Compound, Symmetry, Case, Theory, Result
MnSb₂, Pnnm, -, GGA-PBEsol, lowest zone-center optical phonon frequency (negative if imaginary) 78.18 cm^-1
Sn₂Si₂CGe₃, Pmm2, -, r²SCAN, lowest zone-center optical phonon frequency (negative if imaginary) 54.70 cm^-1
A15 V3Pt, Pm-3n, +2.4% biaxial strain in the (001) plane, MEAM (force field), lowest zone-center optical phonon frequency (negative if imaginary) 99.14 cm^-1
Pb₂TiSnO₆, P4mm, -, GGA-PBEsol, lowest zone-center optical phonon frequency (negative if imaginary) -90.28 cm^-1; one-third of the trace of the high-frequency dielectric tensor 6.769; zero-frequency electronic refractive index (directional average) 2.602; birefringence Δn (n_e − n_o) -0.075
TlCl₂Br, Cm, at a pressure of 3 GPa, SevenNet-l3i5+D3(BJ) (machine-learned potential), lowest zone-center optical phonon frequency (negative if imaginary) 32.01 cm^-1
Cs₂LiTlCl₆, Fm3̄m, -, r2SCAN+D4, lowest zone-center optical phonon frequency (negative if imaginary) 51.33 cm^-1; one-third of the trace of the high-frequency dielectric tensor 3.219; zero-frequency electronic refractive index (directional average) 1.794; birefringence Δn (n_e − n_o) 0.000
Ag₂In, Fd3̄m, -, r²SCAN, lowest zone-center optical phonon frequency (negative if imaginary) -47.05 cm^-1
AlB2-type HfB₂, -, "(101̄0) biaxial strain, ε_∥ = +2.25%, ε_⊥ = 0", PET-MAD-S 1.6 (machine-learned potential), lowest zone-center optical phonon frequency (negative if imaginary) 385.1 cm^-1